DFT results

formula & symmetry & method & result \\
\hline
BaGaGeH & P3m1 & DFT-r2SCAN & mean Bader charge (Ba) 1.31 e; mean Bader charge (Ga) 0.27 e; mean Bader charge (Ge) -1.00 e; mean Bader charge (H) -0.58 e \\
CaLaAsS & R3m & r2SCAN+rVV10 & mean Bader charge (Ca) 1.48 e; mean Bader charge (La) 1.75 e; mean Bader charge (As) -1.77 e; mean Bader charge (S) -1.46 e \\
Cs2BaV3F12 & C2/m & r2SCAN+U & mean Bader charge (Cs) 0.94 e; mean Bader charge (Ba) 1.74 e; mean Bader charge (V) 1.97 e; mean Bader charge (F) -0.79 e \\
TlCoCrF6 & Cm & r2SCAN+U & mean Bader charge (Tl) 0.91 e; mean Bader charge (Co) 1.57 e; mean Bader charge (Cr) 2.07 e; mean Bader charge (F) -0.76 e \\
NaLi2TlI4 & I-42m & r2SCAN+rVV10 & mean Bader charge (Na) 0.86 e; mean Bader charge (Li) 0.90 e; mean Bader charge (Tl) 0.58 e; mean Bader charge (I) -0.81 e \\
Y2Si3 & Cmcm & DFT-r2SCAN & mean Bader charge (Y) 1.55 e; mean Bader charge (Si) -1.03 e \\
Lu2GeO5 & P21/c & DFT-r2SCAN & mean Bader charge (Lu) 2.24 e; mean Bader charge (Ge) 2.44 e; mean Bader charge (O) -1.38 e \\
selenium & P212121 & r2SCAN+rVV10 & mean Bader charge (Se) 0.00 e \\